Computed values

S (Fddd, #70); r²SCAN+rVV10 shifted to the HSE06 gap; refractive index na at 589 nm: 2.43; refractive index at 589 nm for light polarized along b: 1.98; refractive index along the c axis at 589 nm: 1.97 [measured: S (α, orthorhombic, Fddd): refractive index = 2.0377 (at 589 nm, orthorhombic)]
CsMgInAs2 (C2/m, #12); r²SCAN+rVV10 shifted to the HSE06 gap; refractive index at 24° from [001] at a wavelength of 589 nm: 2.90; refractive index at 589 nm for light polarized along b: 3.09; n(589 nm) at 33° from the a axis: 3.17
BiZnFeO5 (P21/c); r²SCAN+U shifted to the HSE06 gap; RI at 589 nm (almost normal to the bc plane): 2.30; refractive index at 7° from [001] at a wavelength of 589 nm: 2.40; refractive index at 589 nm for light polarized along b: 2.52
NaCaNpBr6 (P-31c, #163); r²SCAN+rVV10 shifted to the HSE06 gap; n(E ⊥ c) at 589 nm: 1.81; refractive index along the c axis at 589 nm: 1.76
ordered AgAlTe1.5S0.5 (C2, #5); r²SCAN+rVV10 shifted to the HSE06 gap; n(589 nm) at 17° from the a axis: 2.85; refractive index at 589 nm for light polarized along b: 2.90; refractive index at 44° from [001] at a wavelength of 589 nm: 2.94
Zn2Co3O8 (P63mc); r²SCAN+U shifted to the HSE06 gap; n(E ⊥ c) at 589 nm: 3.49; refractive index along the c axis at 589 nm: 2.91
Bi2HgO4 (C2/m, #12); r²SCAN+rVV10 shifted to the HSE06 gap; refractive index at 589 nm normal to the ab plane: 2.41; refractive index na at 589 nm: 2.55; refractive index at 589 nm for light polarized along b: 2.57
SrVSi2O6 (C2/c, #15); r²SCAN+U shifted to the HSE06 gap; n(589 nm) at 18° from the a axis: 1.75; refractive index at 589 nm for light polarized along b: 1.77; refractive index at 32° from [001] at a wavelength of 589 nm: 1.78
La2OSe2 (Pnma); r²SCAN+rVV10 shifted to the HSE06 gap; refractive index na at 589 nm: 2.52; refractive index at 589 nm for light polarized along b: 2.65; refractive index along the c axis at 589 nm: 2.71
Mg7FeSi4O16 (P-1, #2); r²SCAN+U shifted to the HSE06 gap; refractive index at 11° from [001] at a wavelength of 589 nm: 1.66; real part of the refractive index at 589 nm with the electric field 17° off the b axis: 1.68; n(589 nm) at 15° from the a axis: 1.69
Na3PdH5 (P4/mbm, #127); r²SCAN shifted to the HSE06 gap; n(E ⊥ c) at 589 nm: 1.99; refractive index along the c axis at 589 nm: 2.02
ZrTe2Br2 (C2/m, #12); r²SCAN+rVV10 shifted to the HSE06 gap; n(589 nm) at 52° from the a axis: 3.07; refractive index at 589 nm for light polarized along b: 3.34; refractive index at 28° from [001] at a wavelength of 589 nm: 5.48